Calculations on Sn2GePb2 (Imm2) with LDA yield a density of states within about 0.2 eV of the Fermi level of 0.195 states/eV per atom, a shear modulus (Hill average) of 21.64 GPa, a Young's modulus (Hill average) of 55.61 GPa, a Poisson's ratio (Hill average) of 0.285, a longitudinal speed of sound in a polycrystal of 3.109 km/s and a transverse speed of sound in a polycrystal of 1.705 km/s.
Calculations on CuPt-type In0.5Ga0.5As (+1% biaxial strain in the (0001) plane) with PBE yield a volume of 27.2 Å³ per atom.
Calculations on a two-dimensional structure of Ge2PBr (-1% biaxial strain in its plane) with PBEsol (remark: without LO-TO splitting) yield a highest zone-center phonon of 375 cm⁻¹.
Calculations on ScVAs3I3 (Pm) (-2.4% biaxial strain in the (001) plane) with PBE+D3(BJ) yield a longest distance from V to its first shell of neighbours of 2.846 Å and a strain normal to the (001) plane of 1.972 %.